Simulation summary

Crystal; System; Functional; Remark; Result
wurtzite Al0.75Sc0.25N with La on 8.33% of the cation sites; (0001) film at -3% biaxial strain, one quasi-random Al32Sc12La4N48 cell, single domain; PBEsol; the same calculation in r2SCAN+rVV10 missed its lab check; piezoelectric constant d33,f of a clamped film (along its normal) 7.18 pm/V
ZnO (wurtzite), Be content 8.33% of cation sites; (0001) film, biaxial strain ε = -2%, one Zn44Be4O48 quasirandom cell, no domain walls; LDA; the same calculation in r2SCAN+rVV10 missed its lab check; piezoelectric constant d33,f of a clamped film (along its normal) 3.61 pm/V
polar orthorhombic (Pca21) HfO2 with Ba on 3.12% of the cation sites and compensating vacancies on 1.56% of the O sites; one Hf31BaO63 quasi-random supercell as a single-domain (001) film, equibiaxial strain of 0%, Voigt axes set with 1 on the long axis and 3 on the polarization vector counted from the fluorite structure; PBEsol; not checked against measurements; piezoelectric constant d33,f of a clamped film (along its normal) -3.70 pm/V
cation-codoped polar orthorhombic HfO2 containing La (6.25% of cation sites) and Nb (6.25% of cation sites); one Hf28La2Nb2O64 quasi-random supercell as a single-domain (001) film, equibiaxial strain of -2%, Voigt axes set with 1 on the long axis and 3 on the polarization vector counted from the fluorite structure; LDA; not checked against measurements; piezoelectric constant d33,f of a clamped film (along its normal) -2.78 pm/V
Zn and Hf co-doped wurtzite AlN (16.7% and 16.7% of cation sites, respectively); (0001) film, biaxial strain ε = +3%, one Al32Zn8Hf8N48 quasirandom cell, no domain walls; LDA; the same calculation in r2SCAN+rVV10 missed its lab check; piezoelectric constant d33,f of a clamped film (along its normal) 17.59 pm/V
polar orthorhombic (Pca21) ZrO2 with La on 6.25% of the cation sites and compensating vacancies on 1.56% of the O sites; one Zr30La2O63 quasi-random supercell as a single-domain (111) film, equibiaxial strain of +1%, Voigt axes set with 1 on the long axis and 3 on the polarization vector counted from the fluorite structure; PBEsol; not checked against measurements; piezoelectric constant d33,f of a clamped film (along its normal) -1.95 pm/V
Ge-doped polar orthorhombic ZrO2 (Pca2₁) with Ge on 6.25% of cation sites; one Zr30Ge2O64 quasi-random supercell as a single-domain (111) film, equibiaxial strain of +1%, Voigt axes set with 1 on the long axis and 3 on the polarization vector counted from the fluorite structure; LDA; not checked against measurements; piezoelectric constant d33,f of a clamped film (along its normal) -1.04 pm/V
polar orthorhombic ZrO2 (space group Pca2₁); single-domain (101) epitaxial film at +2% in-plane biaxial strain, 1 ∥ long axis, 3 ∥ polarization defined relative to the fluorite phase; LDA; not checked against measurements; piezoelectric constant d33,f of a clamped film (along its normal) -2.16 pm/V
Ti-doped polar orthorhombic HfO2 (Pca2₁) with Ti on 6.25% of cation sites; one Hf30Ti2O64 quasi-random supercell as a single-domain (111) film, equibiaxial strain of -1%, Voigt axes set with 1 on the long axis and 3 on the polarization vector counted from the fluorite structure; PBEsol; not checked against measurements; piezoelectric constant d33,f of a clamped film (along its normal) -1.55 pm/V
polar orthorhombic (Pca21) ZrO2 with Er on 6.25% of the cation sites and compensating vacancies on 1.56% of the O sites; one Zr30Er2O63 quasi-random supercell as a single-domain (111) film, equibiaxial strain of +2%, Voigt axes set with 1 on the long axis and 3 on the polarization vector counted from the fluorite structure; r2SCAN; not checked against measurements; piezoelectric constant d33,f of a clamped film (along its normal) 1.24 pm/V
wurtzite AlN with Sc on 25% of the cation sites; (0001) film at +1% biaxial strain, one quasi-random Al36Sc12N48 cell, single domain; LDA; not checked against measurements; piezoelectric constant d33,f of a clamped film (along its normal) 14.14 pm/V
polar orthorhombic (Pca21) ZrO2 with La on 6.25% of the cation sites and Nb on 6.25% of the cation sites; (001) film at -2% biaxial strain, one quasi-random Zr28La2Nb2O64 cell, single domain, axis 1 the long one and 3 along the polarization as counted from fluorite; PBEsol; not checked against measurements; piezoelectric constant d33,f of a clamped film (along its normal) -3.27 pm/V
Al0.67Sc0.33N (wurtzite), Y content 8.33% of cation sites; (0001) film, biaxial strain ε = 0%, one Al28Sc16Y4N48 quasirandom cell, no domain walls; r2SCAN+rVV10; this method missed its lab check; piezoelectric constant d33,f of a clamped film (along its normal) 13.34 pm/V
Si-doped polar orthorhombic HfO2 (Pca2₁) with Si on 6.25% of cation sites; one Hf30Si2O64 quasi-random supercell as a single-domain (001) film, equibiaxial strain of -1%, Voigt axes set with 1 on the long axis and 3 on the polarization vector counted from the fluorite structure; r2SCAN+rVV10; not checked against measurements; piezoelectric constant d33,f of a clamped film (along its normal) -3.90 pm/V
polar orthorhombic (Pca21) HfO2 with Ca on 3.12% of the cation sites and compensating vacancies on 1.56% of the O sites; one Hf31CaO63 quasi-random supercell as a single-domain (111) film, equibiaxial strain of +2%, Voigt axes set with 1 on the long axis and 3 on the polarization vector counted from the fluorite structure; r2SCAN+rVV10; not checked against measurements; piezoelectric constant d33,f of a clamped film (along its normal) -0.41 pm/V
polar orthorhombic (Pca21) Hf0.5Zr0.5O2 with Si on 6.25% of the cation sites; (111) film at -2% biaxial strain, one quasi-random Hf15Zr15Si2O64 cell, single domain, axis 1 the long one and 3 along the polarization as counted from fluorite; r2SCAN+rVV10; not checked against measurements; piezoelectric constant d33,f of a clamped film (along its normal) -11.97 pm/V
AlN (wurtzite), Lu content 8.33% of cation sites; (0001) film, biaxial strain ε = -1%, one Al44Lu4N48 quasirandom cell, no domain walls; LDA; the same calculation in r2SCAN+rVV10 missed its lab check; piezoelectric constant d33,f of a clamped film (along its normal) 4.70 pm/V
Ca and Hf co-doped wurtzite AlN (8.33% and 8.33% of cation sites, respectively); (0001) film, biaxial strain ε = +3%, one Al40Ca4Hf4N48 quasirandom cell, no domain walls; LDA; the same calculation in r2SCAN+rVV10 missed its lab check; piezoelectric constant d33,f of a clamped film (along its normal) 14.33 pm/V
Al0.67Sc0.33N (wurtzite), La content 8.33% of cation sites; (0001) film, biaxial strain ε = -2%, one Al28Sc16La4N48 quasirandom cell, no domain walls; r2SCAN+rVV10; this method missed its lab check; piezoelectric constant d33,f of a clamped film (along its normal) 7.98 pm/V
polar orthorhombic (Pca21) ZrO2 with Al on 6.25% of the cation sites and compensating vacancies on 1.56% of the O sites; (001) film at -2% biaxial strain, one quasi-random Zr30Al2O63 cell, single domain, axis 1 the long one and 3 along the polarization as counted from fluorite; r2SCAN; "not checked against measurements; functionals disagree widely"; piezoelectric constant d33,f of a clamped film (along its normal) -2.97 pm/V
polar orthorhombic (Pca21) ZrO2 with Ga on 6.25% of the cation sites and compensating vacancies on 1.56% of the O sites; one Zr30Ga2O63 quasi-random supercell as a single-domain (001) film, equibiaxial strain of -1%, Voigt axes set with 1 on the long axis and 3 on the polarization vector counted from the fluorite structure; r2SCAN; not checked against measurements; piezoelectric constant d33,f of a clamped film (along its normal) -1.91 pm/V
wurtzite AlN with Sc on 41.7% of the cation sites; (0001) film at -1% biaxial strain, one quasi-random Al28Sc20N48 cell, single domain; LDA; "not checked against measurements; functionals disagree widely"; piezoelectric constant d33,f of a clamped film (along its normal) 18.03 pm/V
wurtzite AlN with Y on 33.3% of the cation sites; (0001) film at +3% biaxial strain, one quasi-random Al32Y16N48 cell, single domain; r2SCAN; the same calculation in r2SCAN+rVV10 missed its lab check; piezoelectric constant d33,f of a clamped film (along its normal) 12.45 pm/V
polar orthorhombic (Pca21) ZrO2 with Gd on 12.5% of the cation sites and Nb on 12.5% of the cation sites; stress-free, one quasi-random Zr24Gd4Nb4O64 cell, single domain, axis 1 the long one and 3 along the polarization as counted from fluorite; LDA; not checked against measurements; piezoelectric constant d33,f of a clamped film (along c) -6.68 pm/V